Computed values

Task: estimate the ωB97M-V/SMD//B3LYP-D4 with no outer waters and a literature proton hydration energy result for [Ga(C6H4O2)(H2O)4]⁺(aq) = [Ga(C6H4O2)(OH)(H2O)3](aq) + H⁺(aq) (ligand, in any protonation state: catecholate) (remark: this method missed its lab check; the method's mean absolute error on like measurements is 4.1 log units).
Answer: pK_a at 25 °C 0.2 and ΔG° of reaction at 25 °C 1.0 kJ/mol

Q: What does LC-ωPBE-D3(BJ)/SMD//B3LYP-D4 with no outer waters and a literature proton hydration energy give for the ionization of [Bi(OH)(H2O)5]²⁺ in water to H⁺ and the conjugate base [Bi(OH)2(H2O)4]⁺ (remark: the same calculation in ωB97M-V/SMD missed its lab check; the method's mean absolute error on like measurements is 4.1 log units)?
A: The pK_a at 25 °C is 2.8.

Q: What does r2SCAN-D4/SMD//B3LYP-D4 with 12 explicit outer waters give for [MnF(H2O)5]⁺(aq) = [MnF(OH)(H2O)4](aq) + H⁺(aq) (remark: the same calculation in ωB97M-V/SMD missed its lab check; the method's mean absolute error on like measurements is 2.6 log units)?
A: The pK_a at 25 °C is 7.3.

Q: What does DLPNO-CCSD(T)/CBS//B3LYP-D4 plus ωB97M-V/SMD solvation with no outer waters and a literature proton hydration energy give for the aqueous equilibrium [Ti(H3SiO4)(OH)(H2O)4]²⁺ ⇌ [Ti(H3SiO4)(OH)2(H2O)3]⁺ + H⁺ (ligand, in any protonation state: silicate) (remark: the same calculation in ωB97M-V/SMD missed its lab check; the method's mean absolute error on like measurements is 4.4 log units)?
A: The pK_a at 25 °C is -5.0.

Task: estimate the r2SCAN-D4/SMD//B3LYP-D4 with 12 explicit outer waters result for the reaction [Ag(C3H4N2)(H2O)2]⁺ ⇌ [Ag(C3H4N2)(OH)] + H2O + H⁺ in aqueous solution (ligand, in any protonation state: pyrazole) (remark: the same calculation in ωB97M-V/SMD missed its lab check; the method's mean absolute error on like measurements is 2.6 log units).
Answer: pK_a at 25 °C 6.5

Task: estimate the ωB97M-V/C-PCM//B3LYP-D4 with no outer waters and a literature proton hydration energy result for the aqueous equilibrium [SbF(OH)3]⁻ + H2O ⇌ [SbF(OH)4]²⁻ + H⁺ (remark: the same calculation in ωB97M-V/SMD missed its lab check).
Answer: pK_a at 25 °C 26.4

Task: estimate the r2SCAN-D4/SMD//B3LYP-D4 with 12 explicit outer waters result for the acid dissociation [Ru(C2H7O7P2)(H2O)5]²⁺ ⇌ [Ru(C2H6O7P2)(H2O)4]⁺ + H2O + H⁺ in water (ligand, in any protonation state: 1-hydroxyethane-1,1-diphosphonate) (remark: the same calculation in ωB97M-V/SMD missed its lab check; the method's mean absolute error on like measurements is 2.6 log units).
Answer: pK_a at 25 °C -3.0

Task: estimate the r2SCAN-D4/SMD//B3LYP-D4 with no outer waters and a literature proton hydration energy result for the aqueous equilibrium [Ga(CH3N5)(OH)(H2O)4]²⁺ ⇌ [Ga(CH3N5)(OH)2(H2O)3]⁺ + H⁺ (ligand, in any protonation state: 5-aminotetrazolate) (remark: the same calculation in ωB97M-V/SMD missed its lab check; the method's mean absolute error on like measurements is 4.0 log units).
Answer: pK_a at 25 °C 2.5